DFT results

1. intermetallic Ba<sub>2</sub>Bi<sub>3</sub>(0 1 0) surface (Immm, no. 71), film thickness 7.8 Å: DFT-PBEsol electronic DOS in a window of about ±0.2 eV centered on the Fermi energy 1.016 states/eV per atom